DFT results

According to PBE, Pd_Co (site 1 of 2) in Co4RuSi10 (C2/m) (1 out of 8) has an a of 6.769 Å, a unit-cell parameter b of 19.13 Å, a length of lattice vector c of 3.808 Å, an average distance from the impurity site to the 8 nearest atoms of 2.488 Å and a change in average atomic volume of 2.207 %. At the PBEsol level, Al2Ta3Ti3C4 (P-3m1) shows a density of states within about 0.4 eV of the Fermi energy of 0.293 states/eV per atom.